Relaxed structures from a DFT study of P substituting for Si at the coincidence interface of Pnma NiSi(010) with Ta-terminated WC-type TaN(0001)

They can include metastable forms and reference structures, such as a clean host or a free molecule. Learned potentials proposed many of the starting structures, and made any amorphous part.

A periodic cell (N57Ni72PSi71Ta76), relaxed in r2SCAN with the first 58 atoms held:
277
Lattice="5.1101 5.5699 0 -15.3303 11.1397 0 -0.7997 1.3897 23.2833" pbc="T T T"
Ni -5.706 10.782 0.133
Si 3.203 4.311 0.188
Ni 1.537 6.147 0.25
Si -11.714 9.911 0.244
Ni -13.407 11.469 0.21
Si -9.02 13.521 0.212
Ni -1.057 0.913 0.331
Si 0.641 2.353 0.281
Si -1.726 4.547 0.31
Si -9.802 7.371 0.289
Si -7.123 8.72 0.261
Ni -8.191 11.133 0.304
Ni -10.764 12.067 0.304
Ni -5.947 6.6 0.428
Ni -0.877 6.773 0.406
Si -4.217 8.342 0.368
Si -1.801 9.191 0.352
Ni -3.2 11.145 0.428
Ni -3.438 6.082 0.469
Si 0.846 8.458 0.471
N -1.903 2.437 19.924
N 2.139 5.364 19.903
N 0.242 7.666 19.917
N -12.416 11.509 19.925
N -9.488 11.824 19.906
N -6.497 12.125 19.926
N -14.309 13.854 19.919
N -11.359 14.149 19.904
N -8.415 14.457 19.9
N -10.294 16.795 19.917
N -3.801 4.75 19.964
N -0.84 5.051 19.951
N -5.695 7.109 19.98
N -2.747 7.384 19.996
N -10.554 9.184 19.959
N -7.588 9.476 19.951
N -4.634 9.766 19.971
N -1.7 10.045 20.001
N -3.565 12.411 19.983
Ta 1.862 7.042 21.324
Ta -7.904 11.197 21.326
Ta -9.766 13.466 21.331
Ta -0.34 1.745 21.382
Ta 0.819 4.392 21.363
Ta -4.139 6.348 21.449
Ta -1.116 6.737 21.421
Ta -5.986 8.781 21.414
Ta -0.087 9.301 21.376
Ta -4.951 11.445 21.409
Ta -12.706 13.131 21.354
Ta -6.839 13.784 21.362
Ta -11.604 15.769 21.408
Ta -8.736 16.132 21.385
Ta -2.147 4.115 21.474
Ta -7.13 6.185 21.466
Ta -8.928 8.512 21.467
Ta -3.072 9.076 21.471
Ta -10.824 10.837 21.452
Ni -10.797 14.222 1.746
Si -7.131 12.457 1.816
Si -12.501 12.711 1.828
Si -9.951 16.372 1.752
Ni -0.774 3.148 1.947
Ni 1.781 3.716 1.894
Si 0.144 5.344 1.933
Si -9.84 10.75 1.921
Ni -8.214 14.823 1.862
Si 2.622 7.219 1.95
Ni -10.762 8.618 1.972
Ni -3.249 3.9 2.144
Si -4.977 5.387 2.109
Si -7.45 6.953 2.132
Ni -5.748 8.601 2.132
Si -2.353 7.153 2.162
Ni -0.653 8.703 2.225
Ni -8.218 9.2 2.203
Si -4.84 10.787 2.188
Ni -3.184 9.302 2.26
Si 3.492 4.316 3.449
Ni -0.754 0.941 3.453
Si 0.937 2.439 3.546
Ni -13.486 11.398 3.507
Ni -10.898 12.096 3.493
Si -9.209 13.596 3.501
Ni 1.803 5.869 3.614
Si -11.78 9.898 3.573
Ni -8.341 11.408 3.636
Si -1.59 4.415 3.701
Si -9.284 7.977 3.736
Ni -3.31 5.885 3.818
Ni -0.728 6.574 3.756
Si 0.959 8.086 3.783
Si -6.685 9.848 3.811
Ni -5.841 12.057 3.771
Ni -5.862 6.535 3.892
Si -4.203 8.059 3.869
Si -1.589 9.93 3.879
Ni -3.302 11.382 3.873
Ni -10.853 14.207 5.147
Si -9.994 16.389 5.133
Ni -0.601 3.08 5.239
Ni 1.945 3.731 5.212
Si 2.834 7.139 5.234
Si -10.009 10.824 5.23
Si -12.523 12.684 5.157
Ni -8.308 14.877 5.215
Si 0.287 5.266 5.332
Ni -10.892 8.629 5.334
Si -7.469 12.695 5.316
Ni -3.156 3.77 5.417
Ni -8.345 9.282 5.38
Si -4.875 5.261 5.522
Si -7.465 7.102 5.532
Si -2.306 7.148 5.459
Ni -0.615 8.653 5.499
Ni -3.212 9.294 5.542
Si -4.928 10.789 5.494
Ni -5.782 8.619 5.569
Ni -0.678 0.968 6.811
Ni -13.494 11.436 6.828
Si 0.963 2.514 6.927
Ni 1.936 5.865 6.931
Ni -8.485 11.425 6.944
Ni -10.979 12.107 6.888
Si -9.313 13.646 6.881
Si -11.782 15.426 6.877
Si -1.461 4.374 6.978
Ni -0.612 6.542 7.033
Si -9.377 7.999 7.048
Si -11.817 9.902 6.966
Ni -3.208 5.834 7.11
Si 1.085 8.046 7.096
Ni -5.947 12.087 7.097
Ni -5.847 6.499 7.222
Si -4.159 8.022 7.234
Si -6.844 9.886 7.166
Si -1.591 9.852 7.246
Ni -3.322 11.356 7.159
Si -10.012 16.443 8.439
Ni -8.331 14.939 8.53
Ni 2.005 3.719 8.569
Si 3.035 7.069 8.603
Si -10.046 10.895 8.612
Si -12.547 12.651 8.553
Si -7.659 12.731 8.628
Ni -10.838 14.208 8.597
Ni -0.474 3.261 8.657
Ni -2.984 3.757 8.695
Si 0.51 5.414 8.742
Si -2.181 7.06 8.718
Ni -8.472 9.204 8.684
Si -4.782 5.193 8.792
Si -7.548 7.117 8.811
Ni -0.419 8.55 8.778
Ni -11.027 8.63 8.788
Ni -5.855 8.623 8.818
Si -4.968 10.881 8.763
Ni -3.239 9.28 8.866
Ni -13.648 11.476 10.163
Ni 2.284 5.632 10.414
Ni -3.206 5.698 10.413
Ni -5.859 6.481 10.377
Ni -11.112 12.14 10.358
Si 0.869 2.568 10.465
Si -1.142 4.737 10.507
Si -9.758 7.645 10.508
Si -12.059 9.934 10.517
Ni -3.21 11.468 10.522
Ni -6.503 11.969 10.517
Si -12.075 14.578 10.498
Si -9.482 14.728 10.488
Si 4.511 5.993 10.596
Ni 0.101 6.706 10.583
Si -4.255 7.946 10.582
Si -7.34 9.697 10.618
Si -8.827 12.169 10.645
Ni -1.691 2.476 10.65
Ni -2.026 7.944 10.749
Si 1.226 8.718 10.655
Ni -9.73 9.928 10.701
Ni -5.081 9.969 10.767
P -1.513 10.049 10.803
Ta 0.714 4.404 12.645
Ta -12.734 13.178 12.629
Ta 1.794 6.986 12.7
Ta -13.799 10.528 12.689
Ta -9.752 13.48 12.726
Ta -6.711 13.805 12.661
Ta -11.653 15.834 12.735
Ta -0.351 1.762 12.794
Ta -2.316 4.083 12.755
Ta -7.049 6.129 12.804
Ta -4.117 6.433 12.776
Ta -1.21 6.635 12.766
Ta -8.83 8.52 12.783
Ta -5.974 8.749 12.774
Ta -3.093 9.155 12.762
Ta -0.123 9.327 12.761
Ta -10.807 10.909 12.767
Ta -7.835 11.166 12.784
Ta -4.904 11.488 12.771
N -1.95 2.411 14.191
N 1.018 2.73 14.171
N -3.866 4.761 14.228
N -0.887 5.037 14.194
N 2.082 5.355 14.158
N -8.641 6.835 14.243
N -2.776 7.416 14.213
N 0.178 7.667 14.188
N -10.511 9.19 14.183
N -7.541 9.477 14.241
N -4.649 9.774 14.226
N -1.699 10.052 14.238
N -12.428 11.511 14.161
N -9.44 11.82 14.213
N -6.479 12.13 14.205
N -11.369 14.152 14.156
N -8.362 14.459 14.159
N -10.275 16.79 14.189
N -5.695 7.109 14.253
Ta -0.333 1.74 15.619
Ta -2.227 4.074 15.631
Ta 0.739 4.375 15.589
Ta -1.154 6.713 15.635
Ta 1.81 7.011 15.605
Ta -8.925 8.498 15.649
Ta -0.076 9.35 15.644
Ta -10.813 10.841 15.62
Ta -7.846 11.142 15.638
Ta -12.704 13.177 15.585
Ta -9.737 13.48 15.604
Ta -6.771 13.781 15.602
Ta -11.63 15.811 15.603
Ta -8.664 16.113 15.598
Ta -7.056 6.142 15.675
Ta -4.105 6.425 15.66
Ta -5.975 8.785 15.663
Ta -3.03 9.069 15.658
Ta -4.894 11.429 15.652
N 2.092 5.351 17.04
N -12.428 11.519 17.045
N -14.309 13.863 17.042
N -11.355 14.154 17.036
N -8.389 14.457 17.041
N -10.275 16.789 17.048
N -1.942 2.425 17.059
N -3.829 4.761 17.091
N -0.868 5.056 17.068
N -5.704 7.114 17.112
N -2.755 7.404 17.102
N 0.204 7.694 17.071
N -10.543 9.182 17.067
N -7.582 9.471 17.089
N -4.626 9.76 17.102
N -1.677 10.043 17.108
N -9.468 11.816 17.057
N -6.503 12.119 17.07
N -3.549 12.405 17.104
Ta -0.327 1.745 18.495
Ta -2.208 4.083 18.53
Ta 0.752 4.378 18.494
Ta -1.138 6.715 18.528
Ta 1.829 7.015 18.487
Ta -8.935 8.497 18.542
Ta -5.978 8.779 18.545
Ta -0.061 9.352 18.53
Ta -10.823 10.835 18.515
Ta -7.86 11.134 18.503
Ta -4.901 11.426 18.536
Ta -12.704 13.177 18.483
Ta -9.748 13.477 18.478
Ta -6.784 13.778 18.503
Ta -11.626 15.815 18.49
Ta -8.668 16.112 18.493
Ta -7.056 6.139 18.563
Ta -4.095 6.423 18.555
Ta -3.02 9.064 18.561

A periodic cell (N57Ni72PSi71Ta76), relaxed in r2SCAN with the first 58 atoms held:
277
Lattice="5.1101 5.5699 0 -15.3303 11.1397 0 -0.7997 1.3897 23.2833" pbc="T T T"
Ni -5.706 10.782 0.133
Si 3.203 4.311 0.188
Ni 1.537 6.147 0.25
Si -11.714 9.911 0.244
Ni -13.407 11.469 0.21
Si -9.02 13.521 0.212
Ni -1.057 0.913 0.331
Si 0.641 2.353 0.281
Si -1.726 4.547 0.31
Si -9.802 7.371 0.289
Si -7.123 8.72 0.261
Ni -8.191 11.133 0.304
Ni -10.764 12.067 0.304
Ni -5.947 6.6 0.428
Ni -0.877 6.773 0.406
Si -4.217 8.342 0.368
Si -1.801 9.191 0.352
Ni -3.2 11.145 0.428
Ni -3.438 6.082 0.469
Si 0.846 8.458 0.471
N -1.903 2.437 19.924
N 2.139 5.364 19.903
N 0.242 7.666 19.917
N -12.416 11.509 19.925
N -9.488 11.824 19.906
N -6.497 12.125 19.926
N -14.309 13.854 19.919
N -11.359 14.149 19.904
N -8.415 14.457 19.9
N -10.294 16.795 19.917
N -3.801 4.75 19.964
N -0.84 5.051 19.951
N -5.695 7.109 19.98
N -2.747 7.384 19.996
N -10.554 9.184 19.959
N -7.588 9.476 19.951
N -4.634 9.766 19.971
N -1.7 10.045 20.001
N -3.565 12.411 19.983
Ta 1.862 7.042 21.324
Ta -7.904 11.197 21.326
Ta -9.766 13.466 21.331
Ta -0.34 1.745 21.382
Ta 0.819 4.392 21.363
Ta -4.139 6.348 21.449
Ta -1.116 6.737 21.421
Ta -5.986 8.781 21.414
Ta -0.087 9.301 21.376
Ta -4.951 11.445 21.409
Ta -12.706 13.131 21.354
Ta -6.839 13.784 21.362
Ta -11.604 15.769 21.408
Ta -8.736 16.132 21.385
Ta -2.147 4.115 21.474
Ta -7.13 6.185 21.466
Ta -8.928 8.512 21.467
Ta -3.072 9.076 21.471
Ta -10.824 10.837 21.452
Ni -10.799 14.228 1.747
Si -7.133 12.471 1.815
Si -12.501 12.717 1.827
Si -9.953 16.38 1.757
Ni -0.773 3.152 1.95
Ni 1.781 3.721 1.897
Si 0.145 5.348 1.936
Si -9.836 10.764 1.927
Ni -8.213 14.831 1.861
Si 2.622 7.219 1.953
Ni -10.754 8.629 1.973
Ni -3.245 3.902 2.143
Si -4.971 5.389 2.106
Si -7.443 6.973 2.126
Ni -5.74 8.62 2.129
Si -2.35 7.16 2.158
Ni -0.648 8.707 2.224
Ni -8.207 9.224 2.198
Si -4.827 10.804 2.183
Ni -3.176 9.312 2.258
Ni -0.755 0.95 3.46
Si 3.491 4.323 3.456
Ni -13.485 11.411 3.51
Ni -10.894 12.114 3.494
Si -9.208 13.617 3.509
Si 0.934 2.451 3.554
Ni 1.801 5.877 3.623
Si -11.774 9.917 3.569
Ni -8.332 11.43 3.644
Si -1.591 4.417 3.706
Si -9.261 8.007 3.74
Ni -3.304 5.893 3.815
Ni -0.727 6.579 3.759
Si 0.959 8.094 3.788
Si -6.674 9.876 3.805
Ni -5.822 12.087 3.757
Ni -5.851 6.549 3.883
Si -4.187 8.069 3.86
Si -1.579 9.944 3.873
Ni -3.286 11.405 3.861
Si -9.994 16.405 5.142
Ni 1.942 3.742 5.222
Si 2.828 7.15 5.245
Si -9.999 10.849 5.231
Si -12.521 12.696 5.163
Ni -10.851 14.222 5.158
Ni -8.298 14.905 5.216
Ni -0.605 3.091 5.253
Si 0.28 5.278 5.343
Ni -10.872 8.661 5.326
Si -7.445 12.735 5.301
Ni -3.16 3.779 5.426
Ni -8.325 9.313 5.396
Si -4.868 5.277 5.519
Si -7.448 7.134 5.518
Si -2.304 7.158 5.463
Ni -5.753 8.644 5.543
Ni -0.615 8.669 5.503
Ni -3.196 9.318 5.531
Si -4.898 10.827 5.478
Ni -0.685 0.976 6.825
Ni -13.486 11.443 6.838
Si 0.962 2.515 6.933
Ni 1.926 5.877 6.938
Ni -8.446 11.472 6.915
Ni -10.965 12.131 6.887
Si -9.292 13.671 6.886
Si -11.785 15.44 6.888
Si -1.473 4.387 6.992
Si -11.794 9.918 6.976
Ni -3.216 5.852 7.119
Ni -0.62 6.563 7.051
Si -9.351 8.041 7.061
Si 1.06 8.075 7.121
Si -6.763 9.951 7.115
Ni -5.912 12.135 7.089
Ni -5.832 6.536 7.203
Si -4.129 8.046 7.229
Si -1.592 9.901 7.229
Ni -3.305 11.404 7.159
Si -10.007 16.448 8.448
Ni -8.307 14.96 8.547
Ni 2.001 3.717 8.573
Si 3.004 7.084 8.603
Ni -8.363 9.33 8.57
Si -9.995 10.94 8.586
Si -12.539 12.655 8.558
Si -7.618 12.757 8.619
Ni -10.829 14.212 8.599
Ni -0.489 3.253 8.66
Ni -3.009 3.778 8.707
Si 0.498 5.401 8.74
Si -2.177 7.05 8.741
Si -4.942 10.893 8.738
Si -4.815 5.257 8.835
Si -7.518 7.186 8.8
Ni -0.492 8.629 8.818
Ni -10.97 8.671 8.795
Ni -5.801 8.662 8.788
Ni -3.203 9.314 8.899
Ni -13.647 11.489 10.176
Ni 2.274 5.619 10.415
Ni -3.205 5.691 10.424
Ni -5.891 6.592 10.434
Ni -11.095 12.167 10.356
Si 0.857 2.583 10.471
Si -1.142 4.722 10.512
Si -12.035 9.961 10.52
Si -12.074 14.573 10.498
Si -9.475 14.735 10.494
Ni -1.748 2.474 10.645
Si 4.493 6.005 10.588
Ni 0.104 6.692 10.578
Si -4.219 7.968 10.59
Si -7.276 9.718 10.569
Ni -9.651 9.965 10.63
Si -1.547 10.073 10.62
Ni -3.269 11.688 10.581
Ni -6.501 11.969 10.552
Si -8.808 12.188 10.631
P -9.931 7.707 10.687
Si 1.155 8.772 10.664
Ni -2.016 7.905 10.778
Ni -5.011 10.002 10.75
Ta 0.714 4.399 12.648
Ta -12.734 13.165 12.629
Ta 1.788 6.989 12.699
Ta -13.797 10.514 12.696
Ta -9.764 13.464 12.727
Ta -6.752 13.778 12.687
Ta -11.656 15.829 12.733
Ta -0.357 1.759 12.787
Ta -2.318 4.082 12.758
Ta -7.035 6.114 12.798
Ta -4.116 6.423 12.773
Ta -1.2 6.633 12.772
Ta -8.833 8.487 12.758
Ta -5.97 8.748 12.763
Ta -3.083 9.153 12.769
Ta -0.146 9.327 12.77
Ta -10.811 10.884 12.755
Ta -7.858 11.132 12.78
Ta -4.924 11.472 12.787
N -1.954 2.408 14.189
N 1.015 2.726 14.169
N -3.866 4.758 14.23
N -0.888 5.031 14.2
N 2.082 5.352 14.157
N -8.647 6.823 14.241
N -5.698 7.105 14.246
N -2.779 7.413 14.214
N 0.179 7.665 14.192
N -10.524 9.168 14.176
N -7.551 9.463 14.235
N -4.653 9.767 14.227
N -1.703 10.046 14.25
N -12.431 11.502 14.16
N -9.45 11.807 14.209
N -6.499 12.113 14.213
N -11.373 14.145 14.156
N -8.378 14.447 14.166
N -10.278 16.786 14.186
Ta -0.335 1.736 15.617
Ta -2.228 4.072 15.633
Ta 0.738 4.371 15.59
Ta -1.155 6.71 15.638
Ta 1.809 7.007 15.605
Ta -8.931 8.489 15.644
Ta -0.078 9.348 15.646
Ta -10.818 10.83 15.617
Ta -7.855 11.131 15.638
Ta -12.707 13.172 15.584
Ta -9.744 13.471 15.605
Ta -6.778 13.77 15.607
Ta -11.633 15.807 15.601
Ta -8.669 16.107 15.599
Ta -7.06 6.137 15.674
Ta -4.107 6.422 15.659
Ta -5.98 8.778 15.659
Ta -3.033 9.065 15.662
Ta -4.899 11.422 15.655
N 2.091 5.349 17.04
N -12.43 11.514 17.044
N -14.311 13.86 17.042
N -11.358 14.15 17.036
N -8.394 14.451 17.043
N -10.277 16.786 17.047
N -1.942 2.422 17.059
N -3.831 4.759 17.092
N -0.869 5.053 17.07
N -5.707 7.111 17.111
N -2.757 7.401 17.103
N 0.203 7.692 17.073
N -10.547 9.176 17.066
N -7.587 9.464 17.087
N -4.63 9.755 17.102
N -1.679 10.04 17.111
N -9.473 11.81 17.057
N -6.508 12.112 17.072
N -3.552 12.4 17.103
Ta -0.328 1.743 18.494
Ta -2.209 4.082 18.531
Ta 0.752 4.377 18.494
Ta -1.138 6.714 18.529
Ta 1.829 7.014 18.487
Ta -8.937 8.495 18.541
Ta -5.98 8.777 18.544
Ta -0.062 9.351 18.531
Ta -10.824 10.832 18.514
Ta -7.863 11.13 18.503
Ta -4.903 11.423 18.537
Ta -12.705 13.175 18.482
Ta -9.75 13.474 18.479
Ta -6.786 13.774 18.504
Ta -11.627 15.813 18.49
Ta -8.669 16.109 18.493
Ta -7.057 6.137 18.563
Ta -4.097 6.421 18.555
Ta -3.022 9.062 18.562

A periodic cell (N57Ni72PSi71Ta76), relaxed in r2SCAN with the first 58 atoms held:
277
Lattice="5.1101 5.5699 0 -15.3303 11.1397 0 -0.7997 1.3897 23.2833" pbc="T T T"
Ni -5.706 10.782 0.133
Si 3.203 4.311 0.188
Ni 1.537 6.147 0.25
Si -11.714 9.911 0.244
Ni -13.407 11.469 0.21
Si -9.02 13.521 0.212
Ni -1.057 0.913 0.331
Si 0.641 2.353 0.281
Si -1.726 4.547 0.31
Si -9.802 7.371 0.289
Si -7.123 8.72 0.261
Ni -8.191 11.133 0.304
Ni -10.764 12.067 0.304
Ni -5.947 6.6 0.428
Ni -0.877 6.773 0.406
Si -4.217 8.342 0.368
Si -1.801 9.191 0.352
Ni -3.2 11.145 0.428
Ni -3.438 6.082 0.469
Si 0.846 8.458 0.471
N -1.903 2.437 19.924
N 2.139 5.364 19.903
N 0.242 7.666 19.917
N -12.416 11.509 19.925
N -9.488 11.824 19.906
N -6.497 12.125 19.926
N -14.309 13.854 19.919
N -11.359 14.149 19.904
N -8.415 14.457 19.9
N -10.294 16.795 19.917
N -3.801 4.75 19.964
N -0.84 5.051 19.951
N -5.695 7.109 19.98
N -2.747 7.384 19.996
N -10.554 9.184 19.959
N -7.588 9.476 19.951
N -4.634 9.766 19.971
N -1.7 10.045 20.001
N -3.565 12.411 19.983
Ta 1.862 7.042 21.324
Ta -7.904 11.197 21.326
Ta -9.766 13.466 21.331
Ta -0.34 1.745 21.382
Ta 0.819 4.392 21.363
Ta -4.139 6.348 21.449
Ta -1.116 6.737 21.421
Ta -5.986 8.781 21.414
Ta -0.087 9.301 21.376
Ta -4.951 11.445 21.409
Ta -12.706 13.131 21.354
Ta -6.839 13.784 21.362
Ta -11.604 15.769 21.408
Ta -8.736 16.132 21.385
Ta -2.147 4.115 21.474
Ta -7.13 6.185 21.466
Ta -8.928 8.512 21.467
Ta -3.072 9.076 21.471
Ta -10.824 10.837 21.452
Ni -10.8 14.222 1.747
Si -7.136 12.46 1.819
Si -12.502 12.71 1.83
Si -9.954 16.373 1.754
Ni -0.777 3.147 1.947
Ni 1.779 3.715 1.895
Si 0.142 5.342 1.933
Si -9.842 10.753 1.923
Ni -8.216 14.824 1.863
Si 2.619 7.215 1.952
Ni -10.764 8.62 1.973
Ni -3.251 3.897 2.145
Si -4.98 5.383 2.106
Si -7.452 6.957 2.129
Ni -5.75 8.604 2.129
Si -2.355 7.154 2.16
Ni -0.655 8.701 2.224
Ni -8.22 9.204 2.201
Si -4.843 10.79 2.188
Ni -3.187 9.303 2.26
Ni -0.758 0.94 3.456
Si 0.932 2.439 3.548
Si 3.488 4.315 3.452
Ni -13.489 11.398 3.51
Ni -10.901 12.097 3.498
Si -9.212 13.598 3.504
Ni 1.797 5.867 3.617
Si -11.782 9.899 3.576
Ni -8.343 11.411 3.638
Si -1.596 4.411 3.703
Si -9.284 7.983 3.737
Ni -3.315 5.883 3.812
Ni -0.735 6.57 3.757
Si 0.952 8.082 3.783
Si -6.686 9.85 3.811
Ni -5.841 12.06 3.773
Ni -5.867 6.535 3.888
Si -4.208 8.057 3.863
Si -1.593 9.93 3.875
Ni -3.305 11.387 3.868
Si -10 16.39 5.138
Ni -0.611 3.077 5.243
Ni 1.938 3.729 5.215
Si 2.823 7.138 5.237
Si -10.01 10.827 5.234
Si -12.528 12.684 5.161
Ni -10.857 14.207 5.152
Ni -8.312 14.878 5.218
Si 0.275 5.262 5.333
Ni -10.892 8.633 5.336
Si -7.471 12.699 5.318
Ni -3.17 3.764 5.417
Ni -8.343 9.288 5.382
Si -4.883 5.257 5.513
Si -7.469 7.11 5.527
Si -2.32 7.143 5.459
Ni -0.628 8.65 5.499
Ni -3.215 9.297 5.53
Si -4.929 10.791 5.492
Ni -5.781 8.621 5.567
Ni -0.69 0.966 6.817
Ni -13.501 11.435 6.833
Si 0.955 2.508 6.927
Ni 1.921 5.859 6.926
Ni -8.481 11.425 6.949
Ni -10.981 12.108 6.892
Si -9.315 13.647 6.886
Si -11.789 15.427 6.88
Si -1.477 4.367 6.98
Ni -0.627 6.543 7.039
Si -11.82 9.906 6.968
Ni -3.228 5.825 7.108
Si -9.374 8.01 7.053
Si 1.053 8.048 7.104
Ni -5.944 12.093 7.096
Ni -5.847 6.506 7.203
Si -4.145 8.024 7.232
Si -6.839 9.886 7.172
Si -1.623 9.861 7.234
Ni -3.325 11.367 7.159
Si -10.02 16.444 8.446
Ni -8.335 14.943 8.536
Ni 1.993 3.712 8.569
Si 3.002 7.066 8.596
Si -10.042 10.897 8.614
Si -12.551 12.647 8.559
Si -7.658 12.736 8.63
Ni -10.844 14.207 8.598
Ni -0.492 3.245 8.657
Ni -3.014 3.738 8.684
Si 0.493 5.4 8.734
Si -2.171 6.99 8.729
Ni -8.468 9.197 8.701
Si -4.814 5.197 8.796
Si -7.519 7.103 8.829
Ni -11.031 8.64 8.787
Ni -5.835 8.634 8.803
Ni -0.515 8.584 8.806
Si -4.953 10.89 8.757
Ni -3.226 9.259 8.929
Ni -13.662 11.484 10.175
Ni -3.203 5.608 10.415
Ni 2.254 5.623 10.411
Ni -5.811 6.555 10.427
Ni -11.11 12.147 10.36
Si 0.854 2.585 10.469
Si -1.118 4.704 10.519
Si -9.751 7.665 10.493
Si -12.063 9.944 10.518
Ni -6.481 11.966 10.513
Si -12.083 14.578 10.497
Si -9.493 14.733 10.491
Ni -1.753 2.471 10.639
Si 4.479 6.005 10.586
Ni 0.068 6.704 10.572
Si -7.332 9.723 10.622
Si -1.442 9.989 10.619
Ni -3.187 11.503 10.57
Si -8.817 12.174 10.646
P -4.282 7.997 10.689
Si 1.154 8.769 10.659
Ni -9.731 9.942 10.702
Ni -2.131 7.833 10.778
Ni -5.052 9.968 10.755
Ta 0.717 4.402 12.649
Ta -12.733 13.175 12.63
Ta 1.789 6.991 12.696
Ta -13.792 10.525 12.692
Ta -9.749 13.48 12.727
Ta -6.706 13.805 12.66
Ta -11.653 15.832 12.731
Ta -0.354 1.761 12.784
Ta -2.309 4.085 12.761
Ta -7.031 6.112 12.786
Ta -4.1 6.435 12.771
Ta -1.193 6.637 12.781
Ta -8.82 8.512 12.774
Ta -5.972 8.757 12.779
Ta -3.073 9.16 12.758
Ta -0.124 9.328 12.776
Ta -10.805 10.909 12.768
Ta -7.834 11.167 12.789
Ta -4.905 11.486 12.768
N -1.95 2.411 14.189
N 1.019 2.729 14.168
N -3.86 4.764 14.231
N -0.883 5.034 14.203
N 2.086 5.356 14.157
N -8.636 6.833 14.235
N -5.688 7.109 14.245
N -2.769 7.417 14.217
N 0.185 7.667 14.197
N -10.507 9.188 14.18
N -7.537 9.476 14.238
N -4.643 9.776 14.226
N -1.696 10.051 14.243
N -12.425 11.511 14.163
N -9.437 11.82 14.214
N -6.476 12.13 14.205
N -11.366 14.151 14.155
N -8.359 14.457 14.161
N -10.273 16.791 14.184
Ta -0.331 1.739 15.616
Ta -2.224 4.074 15.634
Ta 0.742 4.374 15.591
Ta -1.15 6.713 15.641
Ta 1.813 7.01 15.606
Ta -8.922 8.497 15.645
Ta -0.073 9.351 15.649
Ta -10.81 10.84 15.62
Ta -7.844 11.141 15.639
Ta -12.702 13.177 15.585
Ta -9.735 13.479 15.604
Ta -6.768 13.78 15.602
Ta -11.628 15.81 15.601
Ta -8.662 16.112 15.598
Ta -7.053 6.143 15.67
Ta -4.102 6.426 15.659
Ta -5.971 8.785 15.661
Ta -3.027 9.07 15.659
Ta -4.891 11.43 15.65
N 2.094 5.351 17.04
N -12.426 11.518 17.044
N -14.307 13.862 17.042
N -11.353 14.154 17.035
N -8.387 14.457 17.041
N -10.274 16.788 17.047
N -1.939 2.424 17.059
N -3.827 4.762 17.093
N -0.866 5.055 17.072
N -5.703 7.114 17.109
N -2.754 7.404 17.102
N 0.207 7.695 17.075
N -10.541 9.181 17.066
N -7.58 9.47 17.088
N -4.623 9.76 17.101
N -1.676 10.044 17.109
N -9.466 11.816 17.058
N -6.501 12.119 17.07
N -3.546 12.405 17.101
Ta -0.326 1.744 18.494
Ta -2.207 4.083 18.531
Ta 0.753 4.378 18.495
Ta -1.137 6.715 18.53
Ta 1.831 7.015 18.488
Ta -8.934 8.497 18.541
Ta -5.977 8.779 18.544
Ta -0.06 9.353 18.531
Ta -10.821 10.835 18.515
Ta -7.859 11.133 18.503
Ta -4.9 11.426 18.535
Ta -12.703 13.177 18.482
Ta -9.747 13.477 18.478
Ta -6.783 13.777 18.503
Ta -11.625 15.815 18.49
Ta -8.667 16.111 18.493
Ta -7.055 6.139 18.562
Ta -4.095 6.423 18.555
Ta -3.019 9.065 18.561
